First-principles data

In2SeS, freestanding sheet | DFT-PBE | directionally averaged hole effective mass (harmonic mean) 3.981 m_e
Al2PAs (R3m) | RPBE | directionally averaged hole effective mass (harmonic mean) 0.279 m_e | arithmetic mean of the Voigt and Reuss shear moduli 42.88 GPa | E_VRH 107.0 GPa | C11 135.4 GPa | C12 42.59 GPa
Al2GaInN4 (Pm), (010) in-plane biaxial strain of +1.2% | DFT-PBEsol | directionally averaged hole effective mass (harmonic mean) 0.507 m_e | total energy per atom referenced to zero strain 3.695 meV/atom | average in-plane stress (tensile positive) 4.265 GPa
ZrIn2PbO6 (R32) | DFT-r2SCAN | directionally averaged hole effective mass (harmonic mean) 2.045 m_e
hexagonal H4NF | PBE+D3 (remark: doubtful) | directionally averaged hole effective mass (harmonic mean) 6.528 m_e
Ga4PAs3 (Cm) | DFT-PBE | directionally averaged hole effective mass (harmonic mean) 0.077 m_e
BeSO4 (F-43m) | r2SCAN+rVV10 (remark: doubtful) | directionally averaged hole effective mass (harmonic mean) 1.730 m_e
Zn2Hg2CdS5 (Imm2) | DFT (LDA) | directionally averaged hole effective mass (harmonic mean) 0.175 m_e
Hf3GeO8 (P-4m2) | DFT-r2SCAN | directionally averaged hole effective mass (harmonic mean) 1.421 m_e
ScBiSTe2, freestanding sheet, biaxial strain ε∥ = +3% | DFT-PBEsol | directionally averaged hole effective mass (harmonic mean) 0.358 m_e | total energy per atom referenced to zero strain 11.10 meV/atom | mean in-plane 2D stress (positive = tensile) 2.245 N/m
AlIn5N6 (P31m) | DFT (LDA) (remark: doubtful: the gap is so narrow that the bands may be inverted) | directionally averaged hole effective mass (harmonic mean) 0.137 m_e
ZrHf3S8 (C2/m), +3% (100) biaxial strain, out-of-plane dimension fixed | PBE+D3(BJ) | directionally averaged hole effective mass (harmonic mean) 0.777 m_e | average in-plane stress (tensile positive) 4.575 GPa
InSc2N3 (P-3m1), uniaxial strain ∥ [0001]: +1% | DFT-PBEsol | directionally averaged hole effective mass (harmonic mean) 0.408 m_e | total energy per atom referenced to zero strain 1.269 meV/atom | stress along the uniaxial loading direction (positive for tension) 3.459 GPa
TiHfSr2O6 (Amm2), (001) in-plane biaxial strain of -1.6% | DFT-PBE (remark: doubtful) | directionally averaged hole effective mass (harmonic mean) 1.353 m_e
Li2HfWO6 (P4/m) | DFT-r2SCAN | directionally averaged hole effective mass (harmonic mean) 1.784 m_e
AlIn2GaAs4 (P-42m) | DFT-r2SCAN | directionally averaged hole effective mass (harmonic mean) 0.121 m_e